Task: estimate the MACE-MPA-0 (machine-learned potential) result for Cu3Ni (Pm-3m, cubic).
Answer: ΔH_mix from the Fm-3m end members Ni and Cu 13.13 meV per atom

Q: What does CHGNet 0.3.0 (machine-learned potential) give for CuNi3 (Pm-3m, cubic)?
A: The ΔH_mix from the Fm-3m end members Ni and Cu is 5.641 meV per atom.